Calculated properties

Q: What does DFT-PBE give for ordered PtGe0.5Si0.5 [Pmc21]?
A: The V/N is 16.2 A^3/atom.

Q: What does DFT (LDA) give for Ti2IrPtSi4 [Pm] (-1.5% (100) biaxial strain)?
A: The calculated electronic band gap is 0.00 eV.